Calculated properties

- tetragonal Fe2NiBe2Ga [P4/mmm, No. 123]: phonons alone in PBEsol, with the spins held in order, at 300 K electron-phonon resistivity ρ_e-ph at T = 300 K 32.44 uOhm cm, electronic mean free path ℓ (300 K, phonon scattering only) 6.4 nm
- Al4Si3O12 [C2/m]: HSE06 hybrid DFT net magnetization 0.0 μB per atom
- orthorhombic CuTaWSe4 [Pmn21, No. 31]: r2SCAN meta-GGA average volume per atom 20 Å³ per atom
- cubic AcHO [F-43m, No. 216]: r2SCAN meta-GGA incompressibility 96 GPa